Computed values

1. (201)-oriented orthorhombic Ni1 Sc1 Si1 surface (space group #62), spin-restricted: r2SCAN surface energy 1.83 J/m2
2. In2GeTe (space group I-42d), (211) surface: r2SCAN+rVV10 surface energy 0.61 J/m2
3. Zr3SbN (space group Cmcm), (131) surface: r2SCAN surface energy 1.42 J/m2
4. (110)-oriented cubic Al16 Rh7 Zr6 surface (space group #225): r2SCAN surface energy 1.89 J/m2
5. (011)-oriented orthorhombic Te1 Ti2 surface (space group #62): PBEsol surface energy 1.16 J/m2
6. (211)-oriented cubic La4 Pb3 surface (space group #220): r2SCAN+rVV10 surface energy 1.06 J/m2
7. Zr2Zn2In (space group P4/mbm), (221) surface: r2SCAN surface energy 1.71 J/m2
8. (0001)-oriented rhombohedral In1 Sc1 Te3 surface (space group #160): r2SCAN+rVV10 (remark: may be polar) surface energy 0.23 J/m2
9. (310)-oriented orthorhombic Ge4 S1 Se3 surface (space group #31): r2SCAN surface energy 0.17 J/m2
10. (112)-oriented orthorhombic Co1 Ge1 Zr1 surface (space group #62): r2SCAN surface energy 1.98 J/m2
11. Sb2AsSe (space group R-3m), (01-12) surface: r2SCAN+rVV10 surface energy 0.03 J/m2
12. BaSrCaIn6O12 (space group P-6), (11-20) surface: r2SCAN (remark: may be polar) surface energy 1.72 J/m2
13. YAu4Zn6 (space group P-6m2), (30-31) surface: r2SCAN surface energy 1.01 J/m2
14. Rh2HfAl (space group I4/mmm), (213) surface: r2SCAN surface energy 2.17 J/m2
15. (11-1)-oriented monoclinic Ni15 O32 Pd1 Si8 surface (space group #12): r2SCAN+U surface energy 1.64 J/m2
16. Mo11OsSi24 (space group P1), (011) surface: r2SCAN surface energy 1.77 J/m2
17. (0001)-oriented hexagonal In3 Ni2 Y3 surface (space group #189), spin-restricted: r2SCAN surface energy 1.29 J/m2
18. (01-12)-oriented hexagonal La₂O₃ surface (space group #164): r2SCAN+rVV10 surface energy 1.08 J/m2
19. (10-11)-oriented trigonal Mn3 Ta1 surface (space group #156): r2SCAN surface energy 2.46 J/m2
20. (301)-oriented tetragonal Al4 Nb2 Tb1 surface (space group #139): r2SCAN surface energy 1.86 J/m2
21. (20-21)-oriented hexagonal Al1 C1 Ta2 surface (space group #194): LDA surface energy 2.70 J/m2
22. MgRhSi (space group Pnma), (101) surface: r2SCAN surface energy 1.27 J/m2
23. (001)-oriented tetragonal As2 Ti3 Zr1 surface (space group #107): r2SCAN surface energy 1.74 J/m2
24. ferroelectric LiTaO3 (space group R3c), (02-21) surface: r2SCAN surface energy 1.39 J/m2